compound, symmetry, method, lowest ω_opt(Γ) (< 0 if imaginary) [cm-1]
hexagonal ordered Ta0.5Nb0.5N, "P-6m2, no. 187", MACE-MPA-0 (machine-learned potential), 161.8